Simulation summary

lonsdaleite (C) (P63/mmc), started as lonsdaleite
functional: rev-vdW-DF2
energy difference ΔE relative to the diamond-type (A4) structure: 26.67 meV atom⁻¹

Ge (P4_32_12, #96)
functional: DFT-HSE06
remark: doubtful: it includes the strain energy of another functional's geometry
energy difference ΔE relative to the diamond-type (A4) structure: 170.4 meV atom⁻¹